Calculated properties

formula  case  method  remark  result
2L H-MoTe₂ (parallel, AbA BcB)  compressed along the stacking direction at 2 GPa, stacking written bottom first, anions in caps  rev-vdW-DF2  not checked against measurements  valence band maximum with respect to the top-surface vacuum level -4.877 eV; E_CBM − E_vac (top side) -4.099 eV
two-layer vdW heterostructure stacked AbA CbC with WSe₂ beneath MoSSe (Se-Mo-S from the bottom)  stacking written from the bottom layer up, anion sites capitalized, lattice mismatch fully accommodated by strain  DFT-LDA  not checked against measurements  valence band maximum with respect to the top-surface vacuum level -6.067 eV; E_CBM − E_vac (top side) -4.701 eV
polar Ab Bc configuration of parallel bilayer BN  biaxial strain of +4%, stacking sequence read from the bottom up, capital letters denote anions  optB86b-vdW  not checked against measurements  valence band maximum with respect to the top-surface vacuum level -5.978 eV; E_CBM − E_vac (top side) -1.779 eV
monolayer PtSe2 on a polar monolayer of α-In2Se3-type Ga2S3  1×1 on 1×1 cells, the polar layer strained to fit, the polar layer's dipole away from PtSe2, which lies on its sixfold side  rev-vdW-DF2 with spin-orbit coupling  not checked against measurements  valence band maximum with respect to the top-side vacuum level, at 0.31 of the Γ→K distance -5.630 eV; layer 1 contribution to the VBM (layers counted from the bottom) 16 %; layer 2 contribution to the VBM (layers counted from the bottom) 84 %; Γ-valley conduction band edge E_c relative to the vacuum level on the upper side -5.445 eV; fraction of the CBM state localized on layer 1 from the bottom 89 %; fraction of the CBM state localized on layer 2 from the bottom 11 %
α-In₂Se₃ homobilayer in the AbBcA BaCcB configuration with both tetrahedrally coordinated sides at the outer surfaces  compressed along the stacking direction at 4 GPa, stacking written bottom first, anions in caps  DFT-LDA  not checked against measurements; a layer's own planes slip at some shifts, so it may keep its form only by symmetry  valence band maximum with respect to the top-surface vacuum level -4.780 eV; E_CBM − E_vac (top side) -4.595 eV
bilayer InSe (parallel, AbbA BccB stacking)  biaxial strain of +2%, stacking sequence read from the bottom up, capital letters denote anions  DFT-LDA  not checked against measurements  valence band maximum with respect to the top-surface vacuum level -5.702 eV; E_CBM − E_vac (top side) -4.962 eV
bilayer GaS (parallel, AbbA BccB stacking)  stacking order: bottom → top, anions: uppercase  HSE06 on r²SCAN+rVV10 geometries  not checked against measurements  valence band maximum with respect to the top-side vacuum level, at 0.17 of the Γ→K distance -6.504 eV; layer 1 contribution to the VBM (layers counted from the bottom) 50 %; layer 2 contribution to the VBM (layers counted from the bottom) 50 %; CBM at M vs. vacuum (top surface) -3.648 eV; fraction of the CBM state localized on layer 1 from the bottom 48 %; fraction of the CBM state localized on layer 2 from the bottom 52 %
stack of 7 WSe₂ monolayers arranged as AbA BcB CaC AbA BcB CaC AbA  stacking order: bottom → top, anions: uppercase  rev-vdW-DF2  not checked against measurements  valence band maximum with respect to the top-surface vacuum level -5.166 eV; E_CBM − E_vac (top side) -4.259 eV
AbA/CaC/AcA-stacked 3-layer WS₂  stacking order: bottom → top, anions: uppercase  r²SCAN+rVV10  not checked against measurements  VB edge position at Γ relative to E_vac on the upper side -5.391 eV; layer 1 contribution to the VBM (layers counted from the bottom) 26 %; layer 2 contribution to the VBM (layers counted from the bottom) 56 %; layer 3 contribution to the VBM (layers counted from the bottom) 18 %; energy of the conduction band bottom at 0.53 of the Γ-to-K line with the top-side vacuum level set to zero -4.012 eV; fraction of the CBM state localized on layer 1 from the bottom 16 %
4-layer MoS₂ slab with the stacking sequence AbA/BaB/AcA/CaC  stacking order: bottom → top, anions: uppercase  rev-vdW-DF2 with spin-orbit coupling  not checked against measurements  VB edge position at Γ relative to E_vac on the upper side -5.583 eV; layer 1 contribution to the VBM (layers counted from the bottom) 6 %; layer 2 contribution to the VBM (layers counted from the bottom) 33 %; layer 3 contribution to the VBM (layers counted from the bottom) 48 %; layer 4 contribution to the VBM (layers counted from the bottom) 14 %; energy of the conduction band bottom at 0.53 of the Γ-to-K line with the top-side vacuum level set to zero -4.625 eV
α-In₂Se₃-type In₂S₃ monolayer  with -1% biaxial strain applied, after relaxing an initially polar structure, 4-fold metal sites below 6-fold metal sites  HSE06 on r²SCAN+rVV10 geometries  not checked against measurements; another form is lower than the polar one  valence-band maximum (VBM) aligned to the vacuum above the slab (at a fraction 0.21 of the Γ→M line) -7.699 eV; Γ-valley conduction band edge E_c relative to the vacuum level on the upper side -5.586 eV
an antiparallel bilayer of PtS2 in AbC AcB stacking  at -2% biaxial strain, sites lettered from the bottom, anions in capitals  r²SCAN+rVV10  not checked against measurements  valence band maximum with respect to the top-side vacuum level, at 0.26 of the Γ→K distance -6.139 eV; layer 1 contribution to the VBM (layers counted from the bottom) 55 %; layer 2 contribution to the VBM (layers counted from the bottom) 45 %; energy of the conduction band bottom at 0.71 of the Γ-to-K line with the top-side vacuum level set to zero -4.714 eV; fraction of the CBM state localized on layer 1 from the bottom 26 %; fraction of the CBM state localized on layer 2 from the bottom 74 %
parallel bilayer of CdI2-type CaCl2 on InSe in AbbA CaB stacking  stacking written from the bottom layer up, anion sites capitalized, lattice mismatch fully accommodated by strain  rev-vdW-DF2  not checked against measurements  valence band maximum with respect to the top-surface vacuum level -6.080 eV; E_CBM − E_vac (top side) -4.618 eV
stack of MoSe2, MoSe2 and WSe2 (bottom to top) in AbA BcB AbA stacking  stacking written from the bottom layer up, anion sites capitalized, lattice mismatch fully accommodated by strain  r²SCAN+rVV10  not checked against measurements  VB edge position at Γ relative to E_vac on the upper side -5.185 eV; layer 1 contribution to the VBM (layers counted from the bottom) 14 %; layer 2 contribution to the VBM (layers counted from the bottom) 56 %; layer 3 contribution to the VBM (layers counted from the bottom) 30 %; E_CBM at K w.r.t. the vacuum above the top surface -3.965 eV; fraction of the CBM state localized on layer 1 from the bottom 100 %
AbA CaC AbA BcB stacking configuration of 4-layer MoSe₂  stacking order: bottom → top, anions: uppercase  rev-vdW-DF2 with spin-orbit coupling  not checked against measurements  VB edge position at Γ relative to E_vac on the upper side -5.285 eV; layer 1 contribution to the VBM (layers counted from the bottom) 5 %; layer 2 contribution to the VBM (layers counted from the bottom) 27 %; layer 3 contribution to the VBM (layers counted from the bottom) 48 %; layer 4 contribution to the VBM (layers counted from the bottom) 19 %; energy of the conduction band bottom at 0.56 of the Γ-to-K line with the top-side vacuum level set to zero -4.369 eV
a stack of MoS2, MoS2 and WS2 (bottom to top) in AbA CaC AbA stacking  sites lettered from the bottom, anions in capitals, strained to a common lattice  rev-vdW-DF2 with spin-orbit coupling  not checked against measurements  VB edge position at Γ relative to E_vac on the upper side -5.555 eV; layer 1 contribution to the VBM (layers counted from the bottom) 16 %; layer 2 contribution to the VBM (layers counted from the bottom) 51 %; layer 3 contribution to the VBM (layers counted from the bottom) 33 %; energy of the conduction band bottom at 0.53 of the Γ-to-K line with the top-side vacuum level set to zero -4.511 eV; fraction of the CBM state localized on layer 1 from the bottom 27 %